Calculated properties

| formula | system | theory | remark | molecular adsorption energy (negative if bound) [eV] |
|---|---|---|---|---|
| amorphous Si₃N₄ surface with 4.3 NH₂ nm⁻² and 4.3 NH nm⁻² | bis(2,4-dimethylpentadienyl)ruthenium adsorbed on a full inhibitor layer of acetylacetone (enol) (bound by Hacac + NH2* → C5H7O2* + NH3; 3.4 per nm²), surface cell area 1.16 nm² | ωB97M-V//r²SCAN+rVV10 | not checked against measurements; one patch of a glass that a learned potential made; the slab has a lower form | -0.80 |
| clean Ru(0001) | bis(cyclopentadienyl)ruthenium adsorbed on a full inhibitor layer of acetylacetone (enol) (bound by Hacac → C5H7O2* + ½ H2; 2.5 per nm²), surface cell area 1.57 nm² | rev-vdW-DF2//r²SCAN+rVV10 | not checked against measurements | -0.71 |
| clean W(110) | tetrakis(dimethylamido)molybdenum adsorbed on a full inhibitor layer of butanethiol (bound by BuSH → C4H9* + S* + ½ H2; 2.7 per nm²), surface cell area 1.48 nm² | optB88-vdW//r²SCAN+rVV10 | not checked against measurements | -1.18 |
| methyl-terminated amorphous SiO₂ with residual OH (2.8 Si-CH₃ and 1.4 OH per nm²), a model of SiOCH | pentakis(dimethylamido)tantalum adsorbed on a full inhibitor layer of bis(dimethylamino)dimethylsilane (bound by SiMe2(NMe2)2 + H* → SiC4H12N* + C2H7N; 0.7 per nm²), surface cell area 1.45 nm² | optB88-vdW//r²SCAN+rVV10 | not checked against measurements; one patch of a glass that a learned potential made; the slab may have a lower form | -1.04 |
| bare amorphous Al2O3 | RuO4 adsorbed, 1.11 nm² cell | HSE06-D3(BJ)//r²SCAN+rVV10 | not checked against measurements; one patch of a glass that a learned potential made | -1.43 |
| a-HfO₂ (6.7 OH/nm²) | bis(ethylcyclopentadienyl)ruthenium adsorbed on a full inhibitor layer of 3-hexyne (bound by hexyne + H* → C6H11*; 2.5 per nm²), surface cell area 1.19 nm² | r²SCAN+rVV10 | not checked against measurements; one patch of a glass that a learned potential made | -0.78 |
| bare Cu(111) | HfCl4 adsorbed on a full inhibitor layer of acetylacetone (enol) (bound by Hacac → C5H7O2* + ½ H2; 2.7 per nm²), 1.48 nm² cell | rev-vdW-DF2//r²SCAN+rVV10 | not checked against measurements; the inhibitors move aside, over an unknown barrier | -1.73 |
| clean Co(0001) | bis(ethylcyclopentadienyl)ruthenium adsorbed on a full inhibitor layer of aniline (bound by aniline → C6H6N* + ½ H2; 2.0 per nm²), surface cell area 1.47 nm² | r²SCAN+rVV10 | not checked against measurements; the inhibitors move aside, over an unknown barrier | -0.87 |